Computed values

| Formula | Space group | System | Functional | Remark | Result |
|---|---|---|---|---|---|
| Ag$_{3}$Hf$_{2}$F$_{14}$ | P$\bar{1}$, no. 2 | - | DFT (r2SCAN) | - | main component V$_{zz}$ of the EFG tensor at Hf -10.7 ×10²¹ V/m²; asymmetry parameter of the electric field gradient at Hf 0.83; magnitude of C$_{Q}$(Hf) 870 MHz; highest nuclear quadrupole resonance frequency of hafnium 173 MHz |
| matlockite-type CeOBr | - | - | r2SCAN+rVV10 | - | calculated bandgap energy 0.49 eV |
| Ir$_{2}$AgSn$_{4}$ | R$\bar{3}$m, no. 166 | - | DFT (r2SCAN) | - | main component V$_{zz}$ of the EFG tensor at Ir -5.39 ×10²¹ V/m²; asymmetry parameter of the electric field gradient at Ir 0.00; magnitude of C$_{Q}$(Ir) 106 MHz; highest nuclear quadrupole resonance frequency of iridium 53.1 MHz |
| NaClF5 | Cmcm | - | DFT (r2SCAN) | - | luminous transmittance of a 10 nm thick film 88 % |
| Hf$_{2}$Fe$_{3}$Ge | P6$_{3}$/mmc, no. 194 | - | r2SCAN + SOC | - | MAE density -1.42 MJ/m³; E$_{MAE}$ -0.26 meV per magnetic atom |
| Pnma Bi2S3(100) on I4mm BaSrTi2O6(100) [perovskite (110)] | - | - | r2SCAN+rVV10 with HSE06 band edges | - | conduction band step from BaSrTi$_{2}$O$_{6}$ to Bi$_{2}$S$_{3}$ -0.65 eV |
| zircon-type HfSiO$_{4}$ | - | - | DFT (r2SCAN) | - | hole-polaron mass m$_{pol}$ 8.9 m_0 |
| Sr$_{6}$Sc$_{2}$Al$_{4}$O$_{15}$ | C2, no. 5 | Sc antisite on the Al site (Sc$_{Al}$), 4c site (0.19, 0.04, 0.76), most favorable growth conditions for this defect | r2SCAN with HSE06 band edges | further charges may be stable | midgap formation energy 0.91 eV |
| Rb$_{8}$Br$_{4}$Cl$_{3}$ | C2/m, no. 12 | - | r2SCAN+rVV10 | - | electron effective mass 0.89 m_0 |
| BaSrAuGe3 | Fmmm | - | DFT (r2SCAN) | - | main component V$_{zz}$ of the EFG tensor at Au 30.5 ×10²¹ V/m²; asymmetry parameter of the electric field gradient at Au 0.16; magnitude of C$_{Q}$(Au) 403 MHz; highest nuclear quadrupole resonance frequency of gold 203 MHz |
| Ba6Au2HI3 | C2/m | 197Au Mössbauer spectrum | r2SCAN+rVV10 | - | Au quadrupole splitting -0.28 mm/s; main component V$_{zz}$ of the EFG tensor at Au -2.62 ×10²¹ V/m²; asymmetry parameter of the electric field gradient at Au 0.15 |
| NASICON-type RbZr$_{2}$(PO$_{4}$)$_{3}$ | - | Rb interstitial (Rb$_{i}$), at the allowed chemical potentials that minimize its formation energy | r2SCAN with HSE06 band edges | further charges may be stable | midgap formation energy 0.48 eV |
| Ag$_{5}$Au$_{4}$Zn$_{4}$ | I4/m, no. 87 | - | DFT (r2SCAN) | - | main component V$_{zz}$ of the EFG tensor at Au 4.02 ×10²¹ V/m²; asymmetry parameter of the electric field gradient at Au 0.21; magnitude of C$_{Q}$(Au) 53.2 MHz; highest nuclear quadrupole resonance frequency of gold 26.8 MHz |
| BiScTe$_{3}$ | R3m, no. 160 | substitutional Gd impurity at the Bi site (Gd$_{Bi}$), at the allowed chemical potentials that minimize its formation energy | r2SCAN+rVV10 with HSE06 band edges | - | formation energy (charge 0, Fermi level at VBM) 0.28 eV |
| Y2PtAuAl4 | Amm2 | 197Au Mössbauer spectrum | DFT (r2SCAN) | - | Au quadrupole splitting 1.38 mm/s; main component V$_{zz}$ of the EFG tensor at Au 12.8 ×10²¹ V/m²; asymmetry parameter of the electric field gradient at Au 0.26 |
| tetragonal BaTiO3 | P4mm | interstitial H | DD-RSH-CAM | By its imaginary polar vibration the perfect crystal would distort at 0 K, and these numbers are for the undistorted form | donor ionization energy (+/0) 0.62 eV |
| IrAs$_{3}$ | Im$\bar{3}$, no. 204 | at 600 kelvin | DFT (r2SCAN) | - | percentage share of four-phonon interactions in the scattering of heat-conducting phonons 4 |
| InSbO$_{4}$ | P2$_{1}$/c, no. 14 | substitutional W impurity at the Sb site (W$_{Sb}$), at the allowed chemical potentials that minimize its formation energy | r2SCAN with HSE06 band edges | further charges may be stable | midgap formation energy -1.13 eV |
| Rb5UO6 | C2/m | - | r2SCAN shifted to the HSE06 gap | - | birefringence in the long-wavelength limit 0.064 |
| hexagonal Hf$_{3}$Al$_{3}$C$_{5}$ (0001) deposited on tetragonal NbAs (001) | - | - | r2SCAN+rVV10 | the work of separation and contact potential missed their lab checks | W$_{sep}$ 1.89 J/m^2; work function of Hf$_{3}$Al$_{3}$C$_{5}$ minus that of NbAs -1.66 eV |
| U$_{2}$Se$_{3}$S | C2/m, no. 12 | - | r2SCAN+rVV10 shifted to the HSE06 gap | - | α at 589 nm (direct transitions only) 15 per μm |
| LaTaIr | P4/nmm, no. 129 | 193Ir Mössbauer parameters | DFT (r2SCAN) | - | Ir quadrupole splitting -0.41 mm/s; main component V$_{zz}$ of the EFG tensor at Ir -2.63 ×10²¹ V/m²; asymmetry parameter of the electric field gradient at Ir 0.00 |
| Mn$_{2}$CoGaC | P4/mmm, no. 123 | - | r2SCAN + SOC | - | MAE density -0.47 MJ/m³; E$_{MAE}$ -0.058 meV per magnetic atom |
| Ba$_{6}$AgP | P$\bar{3}$1c, no. 163 | - | DFT (r2SCAN) | - | average Ba Bader charge 0.72 e; average Ag Bader charge -1.92 e; average P Bader charge -2.04 e |
| Ni$_{2}$Pt$_{9}$In | P4/mmm, no. 123 | - | r2SCAN + SOC | - | orbital moment μ$_{L}$ of Ni for spins parallel to the c axis 0.027 Bohr magnetons; nickel orbital moment m$_{orb}$ for S ∥ a 0.025 Bohr magnetons |
| BaZrIr | P4/nmm, no. 129 | 193Ir Mössbauer parameters | DFT (r2SCAN) | - | Ir quadrupole splitting 0.27 mm/s; main component V$_{zz}$ of the EFG tensor at Ir 1.76 ×10²¹ V/m²; asymmetry parameter of the electric field gradient at Ir 0.00 |
| CaGa$_{2}$P$_{2}$ | P6$_{3}$/mmc, no. 194 | substitutional Se impurity at the P site (Se$_{P}$) | hybrid DFT (HSE06) | - | ε(+/0) − E$_{v}$ 0.64 eV; donor ionization energy (+/0) 0.12 eV |
| In$_{5}$S$_{5}$Br | Pmn2$_{1}$, no. 31 | - | r2SCAN + SOC | - | undoped electrical conductivity over relaxation time along the a axis at 600 K 2.1e-05 ×10¹⁸ per Ω m s; undoped conductivity σ along lattice vector b divided by scattering time τ at 600 K 6.7e-06 ×10¹⁸ per Ω m s; c-axis electrical conductivity per relaxation time σ/τ of the undoped material at 600 K 1.5e-05 ×10¹⁸ per Ω m s |
| Sc$_{5}$Co$_{4}$Pt | P4/mmm, no. 123 | - | DFT (r2SCAN) | - | main component V$_{zz}$ of the EFG tensor at Pt -12.3 ×10²¹ V/m²; asymmetry parameter of the electric field gradient at Pt 0.00 |
| Tb$_{2}$Mg | I4/mmm, no. 139 | - | DFT (r2SCAN) | - | convex hull distance ΔE$_{hull}$ 11 meV atom⁻¹ |
| Ba$_{5}$As$_{2}$O$_{2}$ | Ima2, no. 46 | holes in the valence band | r2SCAN + SOC | - | (S²σ/τ)_max at T = 900 K 19 ×10¹⁰ W/(m K² s) |
| Mn6GaC | R-3 | - | r2SCAN + SOC | - | MAE density 0.31 MJ/m³; E$_{MAE}$ 0.033 meV per magnetic atom |